- N at the Σ13 (320) symmetric tilt grain boundary about [001] in fcc Cu, 0.69 nm² per solute atom: PBEsol (remark: only its sign in r2SCAN was checked against measurements) Rice-Wang change in work of separation per solute atom, solute left in its as-cleaved position (negative if embrittling) -0.30 eV
- S at the coincidence interface of Ir(111) with O-terminated α-quartz SiO2(0001), one solute atom per 0.83 nm², matched at 13:4 surface cells, rotated by 13.9°, SiO2 strained by -0.4% and -0.4%: r2SCAN (remark: this method missed its lab check; an idealized interface, with no sites tried inside the SiO2; the partner has distorted; the fracture surfaces are metastable; the bare oxygen-rich face may have a lower form) Rice-Wang change in work of separation per solute atom, solute on the Ir fracture surface (negative if embrittling) -2.08 eV, W_sep(segregated) − W_sep(clean), solute on the Ir free surface -0.40 J/m²
- θ-CuAl2 (101)[010] symmetric tilt grain boundary containing interstitial H, 0.92 nm² per solute atom: r2SCAN (remark: not checked against measurements; a lower structure of the clean boundary exists) Rice-Wang strengthening energy per solute atom (positive = strengthening, negative = embrittling), solute in its most stable site on either fracture surface -0.65 eV, ΔW_sep (solute at its lowest-energy fracture-surface site) -0.11 J/m², surface segregation energy from an interstitial site in bulk CuAl2, solute at its most stable site on either fracture surface (negative if bound) -0.79 eV
- Zn at the Cu(111)/TaN(0001) coincidence interface with N-terminated WC-type TaN, one solute per 0.66 nm² of interface, lattice-matched at 4:3 surface cells with a 30° twist, mismatch strain of -0.6% and -0.6% taken up by TaN: PBEsol (remark: the same calculation in r2SCAN missed its lab check; an idealized interface, with no sites tried inside the TaN; the fracture surfaces are metastable) Rice-Wang change in work of separation per solute atom, solute on the Cu fracture surface (negative if embrittling) -0.21 eV
- bcc Mo Σ13 (510)[001] symmetric tilt grain boundary containing Sn, 0.76 nm² per solute atom: RPBE (remark: only its sign in r2SCAN was checked against measurements) Rice-Wang change in work of separation per solute atom, solute left in its as-cleaved position (negative if embrittling) -1.52 eV
- hcp-Ru STGB (11-22)[1-100] with Ti solute, 0.95 nm² per solute atom: PBEsol (remark: only its sign in r2SCAN was checked against measurements) Rice-Wang change in work of separation per solute atom, solute left in its as-cleaved position (negative if embrittling) -0.29 eV
- Σ5 (210)[001] symmetric tilt coincidence-site-lattice boundary in CsCl-type NiAl with P occupying the Ni site, 0.73 nm² per solute atom: RPBE (remark: not checked against measurements) Rice-Wang change in work of separation per solute atom, solute left in its as-cleaved position (negative if embrittling) -1.22 eV
- H-doped Ru(0001)/bcc Ta(110) coincidence interface, areal solute density 1/0.76 nm⁻², commensurate 6:5 surface cells, θ = 19.5°, ε(Ta) = 0.2%, -1.8%: PBEsol (remark: the same calculation in r2SCAN missed its lab check; an idealized interface, with no sites tried inside the Ta; the conductor would break within itself first) Rice-Wang change in work of separation per solute atom, solute on the Ru fracture surface (negative if embrittling) -0.39 eV
- substitutional Cl on the Si site at the Si-terminated CoSi2(111)/Ru(0001) coincidence interface, areal solute density 1/0.86 nm⁻², commensurate 7:13 surface cells, θ = 5.2°, ε(Ru) = 2%, 2%: RPBE (remark: the same calculation in r2SCAN missed its lab check; an idealized interface, with no sites tried inside the Ru; the conductor would break within itself first) Rice-Wang change in work of separation per solute atom, solute on the Ru fracture surface (negative if embrittling) -3.52 eV
- interstitial F at the coincidence interface of RuAl(110) with N-terminated TiN(111), one solute atom per 1.64 nm², matched at 13:21 surface cells, rotated by 11.3°, TiN strained by 1.7% and -1.2%: PBEsol (remark: the same calculation in r2SCAN missed its lab check; an idealized interface, with no sites tried inside the TiN; a lower, rearranged form isn't counted) free-surface minus interface segregation energy per solute atom (Rice-Wang, negative = embrittling), with the solute on the RuAl fracture surface -2.66 eV
- sulfur on Ru sites in the RuAl(110) / Ta-terminated WC-type TaN(0001) coincidence interface, one solute per 1.51 nm² of interface, lattice-matched at 6:10 surface cells with a 24.7° twist, mismatch strain of 1.6% and -0.5% taken up by TaN: RPBE (remark: the same calculation in r2SCAN missed its lab check; an idealized interface, with no sites tried inside the TaN; the conductor would break within itself first) free-surface minus interface segregation energy per solute atom (Rice-Wang, negative = embrittling), with the solute on the TaN fracture surface -3.44 eV
- F at the Σ9 (114)[1-10] symmetric tilt grain boundary in bcc W, one solute atom per 0.85 nm²: PBEsol (remark: only its sign in r2SCAN was checked against measurements) Rice-Wang strengthening energy per solute atom (positive = strengthening, negative = embrittling), solute in its most stable site on either fracture surface -3.74 eV
- (011) twin boundary in MnP-type NiSi with interstitial H, 0.66 nm² per solute atom: RPBE (remark: not checked against measurements) Rice-Wang strengthening energy per solute atom (positive = strengthening, negative = embrittling), solute in its most stable site on either fracture surface -1.58 eV
- P occupying an Al site at the coincidence-site-lattice Σ3 (112)[1-10] symmetric tilt boundary in L1_2 Al3Sc, 1.64 nm² per solute atom: PBEsol (remark: not checked against measurements; the cut leaves faces that lie above the crystal's plain ones) Rice-Wang strengthening energy per solute atom (positive = strengthening, negative = embrittling), solute in its most stable site on either fracture surface -0.35 eV
- aluminum at the coincidence-lattice interface of molybdenum (110) with the (0001) face of β-phase Si3N4, one solute per 1.05 nm² of interface, lattice-matched at 15:2 surface cells with a 19.5° twist, mismatch strain of 3.6% and 1.5% taken up by Si3N4: RPBE (remark: the same calculation in r2SCAN missed its lab check; an idealized interface, with no sites tried inside the Si3N4; the fracture surfaces are metastable; includes a transfer of charge that parted faces wouldn't have) free-surface minus interface segregation energy per solute atom (Rice-Wang, negative = embrittling), with the solute on the Si3N4 fracture surface -2.10 eV
- N at the coincidence interface of Ir(111) with N-terminated TiN(111), one solute atom per 1.02 nm², matched at 16:13 surface cells, rotated by 13.9°, TiN strained by 0.8% and 0.8%: PBEsol (remark: the same calculation in r2SCAN missed its lab check; an idealized interface, with no sites tried inside the TiN) Rice-Wang change in work of separation per solute atom, solute on the Ir fracture surface (negative if embrittling) -2.28 eV